First-principles data

* Fe3Co3Ni2Pd in #157: GGA-PBEsol calculated Eg 0.00 eV
* Ni3Al4 in #2, neutral Al vacancy (V(Al)) (site 1 of 2), Al-rich environment, 35 atoms per supercell: GGA-PBE E_f 2.35 eV
* MoGeSi in #63: WC (remark: doubtful) DOS within ~0.2 eV of EF 0.144 states/eV per atom
* LiAlO2 in P41212, (001) surface, 9.4 Å film: MACE-MPA-0 (machine-learned potential) surface energy σ 1.54 J m⁻²
* Mg2Be4P3N(010) surface in #8, 3.5 Å thick film: vdW-DF-cx (remark: doubtful: it includes the strain energy of another functional's geometry) surface energy σ 1.03 J m⁻²
* CaHgF4 in #65: GGA-PBEsol atomic volume 16.3 A^3/atom
* CdZnSn2O6 in #146, neutral Zn vacancy (V(Zn)), 40-atom supercell, referenced to the pure elements: MACE-MPA-0+D3(BJ) (machine-learned potential) E_f 4.90 eV
* Ge5SnN8 in Pm, neutral N vacancy (site 5 of 8), 28-atom cell: LDA (remark: doubtful) net μ_spin per cell 0.001 μB, maximum site-projected spin moment 0.000 μB
* HfZr2Ni3Sn3 in #44: GGA-PBE atomic volume 19.3 A^3/atom
* WTiC2(11-20) surface in #187, 3.6 Å thick film: GGA-PBE (remark: doubtful: it includes the strain energy of another functional's geometry) surface energy σ 2.02 J m⁻²
* HfTaC2 in #166, neutral Ta-on-Hf antisite defect (Ta(Hf)), 28-atom supercell, referenced to the pure elements: MACE-MPA-0 (machine-learned potential) E_f 0.90 eV
* Al4PSb2As in #25: GGA-PBEsol mass per unit volume 3.757 g/cm³, average nearest-neighbor distance 2.488 Å, lattice parameter a 4.148 Å, lattice constant b 8.296 Å, length of lattice vector c 5.874 Å, mean interatomic distance between arsenic and its 4 nearest neighbouring atoms 2.501 Å